Simulation summary

crystal & symmetry & functional & lowest zone-center optical phonon frequency (negative if imaginary) [cm-1] \\
\hline
Zr3Ti2TaN6 & C2/m & PET-OMAD-S (machine-learned potential) & 100.1 \\
Tl2Cu2SnSe4 & Fmm2, orthorhombic & PBEsol & 23.74 \\
SnGe4C & Cm, monoclinic & PET-OMAD-S (machine-learned potential) & 62.78 \\
Hf2ZrTiN4 & C2/m, monoclinic & MACE-MPA-0 (machine-learned potential) & 95.57 \\
In4AlAs3Sb2 & Cm, monoclinic & PET-MAD-S 1.6 (machine-learned potential) & 40.67 \\
CoIn2 & I4/mcm & PBEsol & 42.88 \\
IrPd3As8 & R-3, rhombohedral & PET-MAD-S 1.6 (machine-learned potential) & 93.46 \\
Pt3Ni4 & Immm, orthorhombic & MACE-MPA-0 (machine-learned potential) & 61.32 \\